Within rev-vdW-DF2, Ag3AsO4 (space group P-43n) is found to have a near-Fermi-level density of states (DOS, window half-width ≈ 0.4 eV) of 0.316 states/eV per atom.

Within HSE12, a neutral Rh vacancy (next to 8 Rh and 4 Sn) in WRh6Sn (space group P4/mmm) (32-atom cell) is found to have a near-Fermi-level density of states (DOS, window half-width ≈ 0.4 eV) of 0.320 states/eV per atom.

The Mn_Mg defect in MgLa2N2 (space group I4/mmm) (on 1 of 5 sublattice sites) was studied in rMS-RPBEl, where its near-Fermi-level density of states (DOS, window half-width ≈ 0.4 eV) equals 0.351 states/eV per atom, its electron spin polarization in an energy window around E_F equals -6.52 %, its total spin magnetic moment of the cell equals 3.409 μB and its highest spin magnetic moment among all atomic sites equals 3.554 μB.

Pd3Cu5 (space group Cmmm) was studied in DFT-HSE06, where its near-Fermi-level density of states (DOS, window half-width ≈ 0.4 eV) equals 0.229 states/eV per atom.